| Formula | Symmetry | Case | Method | Remark | Result |
|---|---|---|---|---|---|
| amorphous InGaZnO4 | - | O atom (bonded to 1 In, 1 Ga and 2 Zn; 3.31 Å from the defect) at interstitial H (charge +1; as a hydroxyl; nearest metals Ga at 2.3 Å, In at 2.6 Å, Ga at 2.6 Å, Zn at 2.7 Å and Ga at 2.9 Å) | HSE06 on r2SCAN geometries | such values missed their lab check; a learned potential made the glass | ¹⁷O quadrupole coupling constant (C_Q) -2.35 MHz |
| amorphous GaZnO_x (Ga/Zn = 1/1) | - | O atom (neighbours Ga at 1.84 Å (which has 4 O), Ga at 1.87 Å (3 O), Zn at 2.03 Å (4 O); 3.14 Å from the defect) at an O vacancy holding one H (charge 0; as H on metal; the missing O was bonded to 2 Ga and 1 Zn; nearest metals Ga at 1.9 Å, Ga at 1.9 Å, Zn at 2.0 Å, Ga at 3.6 Å and Ga at 3.6 Å) | DFT (r2SCAN) | not checked against measurements; a learned potential made the glass; it may ionize in a larger cell; this form is never the stable one in HSE06 | ¹⁷O isotropic hyperfine coupling constant -99.0 MHz; oxygen-17 principal hyperfine parameter A of smallest magnitude -86.0 MHz; ¹⁷O hyperfine coupling Ayy (intermediate-magnitude principal value) -87.0 MHz; ¹⁷O hyperfine coupling Azz (largest-magnitude principal value) -124 MHz |
| rutile TiO2 with 1 Zr for Ti in 8 formula units | - | (110) film clamped to the lattice of RuO2, space group C2, the ideal rutile cell's axes a ≤ b, single domain at 0 K and fixed strain | DFT (LDA) | the same calculation in r2SCAN+rVV10 missed its lab check; functionals give different space groups; for one orientation of the dopants; the field probably drives it into or near another form; the cell is polar, so this may be a frozen ferroelectric's response; r2SCAN+rVV10 missed a lab check of how strain shifts anatase's soft mode; undoped rutile TiO2 comes out much too soft | out-of-plane ΔP at 1 MV/cm (softer polarity) 24.11 μC/cm2; dielectric energy storage density under 1 MV/cm perpendicular to the film for the softer field sign 12.55 J/cm³ |
| formation of Hhfac* and NH2NH* from hfac* and N2H4* on Cu(111) | - | Hhfac: hexafluoroacetylacetone (enol), hfac: hexafluoroacetylacetonate | optB88-vdW//rev-vdW-DF2 | the same calculation in rev-vdW-DF2 missed its lab check; a lower minimum lies just before the saddle | ΔE‡ from the separately adsorbed reactants 0.39 eV |
| cyclo[C(CC)CCH(O)CHCHCH]* + * → cyclo[C(CC)CCH(O)CCHCH]* + H* over Mo(111) | - | - | optB88-vdW//rev-vdW-DF2 | the same calculation in rev-vdW-DF2 missed its lab check | forward activation barrier from the adsorbed reactant 1.51 eV |
| amorphous Al2O3 surface with an OH density of 7.2 nm⁻² | - | reaction [C4H9O3P]H* + Mo(NtBu)2(NMe2)2 → [C4H9O3P]Mo(NtBu)2(NMe2)* + HNMe2 (Mo(NtBu)2(NMe2)2 = bis(tert-butylimido)bis(dimethylamido)molybdenum) at a full inhibitor layer of butylphosphonic acid (bound by BuPO3H2 + OH* → PC4H10O3* + H2O; 5.4 per nm²), surface cell area 1.11 nm² | ωB97M-V//r2SCAN+rVV10 | not checked against measurements; crowded by its periodic images; one patch of a glass that a learned potential made; the reference layer relaxed to a lower form; the slab has a lower form | reaction barrier from the adsorbed state 1.15 eV |
| bare C54-phase TiSi2(001) | - | reaction MoCl5 → MoCl4* + Cl* at a full inhibitor layer of (dimethylamino)trimethylsilane (bound by SiMe3(NMe2) → SiC3H9* + C2H6N*; 1.3 per nm²), surface cell area 1.57 nm² | optB88-vdW//r2SCAN+rVV10 | not checked against measurements; other bonds change too; the slab has a lower form | final-state energy with products adsorbed, relative to reactants at infinite separation -6.15 eV |
| Si(110), with one H on each top Si atom | - | reaction Si-H* + SiH3Me → Si-SiH2Me* + H2 (SiH3Me = methylsilane), 1.25 nm² cell, gas at 10 Pa | transition-state theory on ωB97M-V//r2SCAN+rVV10 | r2SCAN+rVV10 missed its lab check on sticking probabilities; a lower path may exist | activation energy of the reaction from the adsorbed state, from the local Arrhenius slope at 250 °C 2.77 eV; log10 of the rate constant from the adsorbed state in s⁻¹ at 250 °C -14.8; log10 of the back-reaction rate constant in s⁻¹ at 250 °C -15.2; base-10 logarithm of the reactive sticking coefficient, 250 °C -27.9 |
| reaction Ru(PhEt)(chd)* + O* → Ru(cyclo[C(CHCH3)CHCHCHCHCH])(chd)* + OH* on Ru(0001) precovered with 7.5 O per nm² | - | 1.59 nm² cell, PhEt: ethylbenzene, chd: 1,3-cyclohexadiene | r2SCAN+rVV10//rev-vdW-DF2 | the same calculation in rev-vdW-DF2 missed its lab check on clean surfaces' barriers; the clean surface's cell may differ in width | transition-state energy relative to that on the clean surface, both referenced to the gas phase 1.62 eV |
| amorphous In-Ga oxide (In:Ga = 1:5) | - | Ga atom (bonded to 4 O at 1.78 to 1.89 Å), defect-free, quenched sample 2 | HSE06 on r2SCAN geometries | such values missed their lab check; a learned potential made the glass | gallium-71 quadrupolar coupling C_Q 13.4 MHz |
| Σ13 (31-40) twin boundary in WC-type TaN | - | - | PBEsol + Landauer transport | the same calculation in r2SCAN missed its lab check on pure metals' clean boundaries; a lower structure may exist; sensitive to the cell, as the crystal has few channels | ASR (area-specific resistance) 549 fΩ m²; average electron reflection coefficient 96.1 %; G/A (Landauer) 0.001751 ×10¹⁵ S/m² |
| α-GeTe | R3m | Re on Ge's site | r2SCAN+rVV10 with HSE06 band edges | a charge may not be stable; this method missed its lab check | highest thermodynamically stable charge state 2 e |
| O vacancy in amorphous In–Ga–Zn–O with a cation ratio In:Ga:Zn of 1:4:1 | - | EF at the CBM, referenced to ½O2 | hybrid DFT (HSE06) | a learned potential made the glass; not checked against measurements; some of its traps are shallow in r2SCAN, and may ionise in a larger cell | standard deviation of the formation energy over sites, charge state 0 0.37 eV |
| a 2-atom In cluster on bare GaN(10-10) | - | lowest form found, unreacted with the surface | DFT-PBEsol | the same calculation in r2SCAN+rVV10 missed its lab check | −E_form per atom of the adsorbed cluster, relative to isolated adatoms (positive = stable) 0.20 eV; energy to remove one atom from the cluster as an isolated adatom 0.40 eV; energy released per atom on forming the adsorbed cluster from free gas-phase atoms (positive if exothermic) 2.34 eV |
| MnP-type nickel monosilicide | Pnma, #62 | diffusion of interstitial oxygen, path: the lowest for long-range travel along one line | RPBE | a rival form or path lies close; not checked against measurements | migration volume (positive if pressure raises the barrier) -1.7 Å³; strain derivative of the migration barrier for biaxial strain in the (001) plane (tensile positive) -58 meV/%; change in migration barrier per unit tensile strain, uniaxial stress along [100] -38 meV/% |
| the gas-phase ligand exchange TiCl4 + AlH(CH3)2 → TiHCl3 + Al(CH3)2Cl | - | - | ωB97X-D3(BJ) | - | new Ti–H bond length in the first product 1.65 Å; MBO(Ti–H) for the new bond in the first product 0.97; Hirshfeld charge q(Ti) in the first product 0.44 e; interatomic distance R(Al-Cl) of the newly created bond in the second product 2.11 Å; Al-Cl Mayer BO (bond formed, product 2) 1.14; Hirshfeld atomic charge of Al in the second reaction product 0.58 e |
| AlN(10-10), with one NH2 on each top Al and one H on each top N | - | reaction N-AlMe2* + N2H4 → N-AlMe(NHNH2)* + CH4 (co-reactant's ligand exchange; following N-H* + AlMe3 → N-AlMe2* + CH4; the grafted Al is bonded to one N and one NH2 of the surface), 0.93 nm² cell | r2SCAN+rVV10 | the saddle covers only part of the step | TS distance between the Al and N atoms that become bonded 1.82 Å; TS distance between the H and N atoms that become bonded 1.02 Å; TS distance between the H and C atoms that become bonded 1.35 Å; TS bond length of the shorter of the two N–H bonds that are cleaved 1.45 Å; transition-state interatomic distance of the N–H bond broken in the reaction, larger of two values 2.73 Å; d(Al–C) at the TS (bond cleaved) 2.11 Å |
| tantalum | Im-3m, #229 | freestanding nanowire (growth direction [111], diameter 1.73 nm), 37 atoms per unit cell, T = 300 K, transport along the wire axis | PBEsol on rescaled r2SCAN geometries | not checked against measurements; functionals differ widely on its moments; its moments gain little, and may vanish with more k-points; the k-mesh may miscount a channel | G_ball 22.2 G₀; ballistic conductance per unit cross-sectional area 0.747 ×10¹⁵ S/m²; ballistic conductance per area normalized to the bulk value 0.415; ratio of electrical conductivity to that of the bulk for a common constant relaxation time 0.230 |
| gaseous SiH2IOCHO | - | - | ωB97X-D3(BJ) | - | μ_tot 1.90 D |
| t-phase (P42/nmc) HfO2 with Mo dopants on 6.25% and compensating vacancies on 3.12% of the cation sublattice | - | stress-free, Hf29Mo2O64 SQS supercell, one configuration | DFT (r2SCAN) | the same calculation in r2SCAN+rVV10 missed its lab check; the tetragonal cell is distorted, and is tetragonal only on average | mean static k value at fixed strain 40.7; lowest principal static dielectric constant at constant strain 20.3; intermediate principal static κ at fixed strain 43.1; largest eigenvalue of the static dielectric tensor at fixed strain 58.6 |
| surface reaction CH3CHO_ads → CH3CO_ads + H_ads on CoSi2(110), Co/Si termination | - | - | rev-vdW-DF2 | this method missed its lab check | forward activation barrier from the adsorbed reactant 0.76 eV; transition-state energy relative to the gas-phase reactant -0.97 eV |
| gas-phase dissociative ionization e⁻ + LaHEt2 → LaEt2⁺ + H + 2 e⁻ | - | - | B2GP-PLYP-D3(BJ)//ωB97X-D3(BJ) | not checked against measurements | 0 K thermochemical limit for the reaction 7.54 eV |
| amorphous SiO2 surface at a coverage of 4.1 Si-CH3 groups per nm² | - | reacted 2,2,6,6-tetramethyl-3,5-heptanedione (enol) (turned into C12H23O2 (with CH3 from the slab, on Si)), surface coverage 0.34 nm⁻² | r2SCAN on r2SCAN+rVV10 geometries | one small patch, and a learned potential made the glass; other products may be lower | E_vac(with adsorbate) − E_vac(without adsorbate) -0.01 eV |
| amorphous In-Ga-Zn-O (In:Ga:Zn = 4:1:1) | - | In atom (neighbours O at 2.07, 2.08, 2.12, 2.24 and 2.34 Å; nearest metal Zn at 3.00 Å; 2.47 Å from the defect) at an O vacancy holding one H (charge 0; as H on metal; the missing O was bonded to 2 In, 1 Ga and 1 Zn; nearest metals Zn at 1.9 Å, In at 1.9 Å, Zn at 2.7 Å, In at 2.7 Å and In at 3.5 Å) | HSE06 on r2SCAN geometries | a learned potential made the glass; it may ionize in a larger cell; this form is never the stable one in HSE06 | integrated s spin density within the atom's PAW sphere 0.002 electrons; atomic p spin population (PAW sphere) 0.002 electrons; d spin density integrated over the atom's PAW sphere 0.001 electrons |